| formula | case | functional | remark | log10 k_des (s⁻¹) at 200 °C | log10 k_des (s⁻¹) at 300 °C | log10 k_des (s⁻¹) at 400 °C |
|---|---|---|---|---|---|---|
| AlClI2 on the Al-terminated (110) surface of D0₂₃ ZrAl3 | - | detailed balance with unit sticking on RPBE//rev-vdW-DF2 | the same calculation in rev-vdW-DF2 missed its lab check on binding energies; some starts fell apart, so it may be short-lived | 1.9 | 4.6 | 6.4 |
| Al(CH3CH(CH2)CH3)I2 adsorbed on Al/Cu-terminated η2-CuAl(001) (axes b < c < a) | - | detailed balance with unit sticking on r2SCAN+rVV10//rev-vdW-DF2 | the same calculation in rev-vdW-DF2 missed its lab check on binding energies | -8.6 | -3.9 | -0.7 |
| Al(dmap)I2 adsorbed on Al-terminated Ni2Al3(10-11) | dmap: 1-dimethylamino-2-propoxide | detailed balance with unit sticking on optB88-vdW//rev-vdW-DF2 | the same calculation in rev-vdW-DF2 missed its lab check on binding energies; some starts fell apart, so it may be short-lived | -4.2 | -0.3 | 2.4 |
| HCHO on Rh(100) | - | detailed balance with unit sticking on r2SCAN+rVV10//rev-vdW-DF2 | the same calculation in rev-vdW-DF2 missed its lab check on binding energies | -2.1 | 1.3 | 3.6 |
| HCHO adsorbed on Al/Cu-terminated θ-CuAl2(101) | - | detailed balance with unit sticking on RPBE//rev-vdW-DF2 | the same calculation in rev-vdW-DF2 missed its lab check on binding energies | 8.5 | 10.0 | 11.0 |